GeCl₄ in P2₁/c was studied in r²SCAN+rVV10, where its lattice energy equals 51.0 kJ/mol.

Sc₂ZrAs₂Se₂ in C2/m was studied in r²SCAN+rVV10, where its density equals 5.04 g/cm³, its cohesive energy equals 5.25 eV/atom and its states at Fermi level equals 0.208 per eV per atom.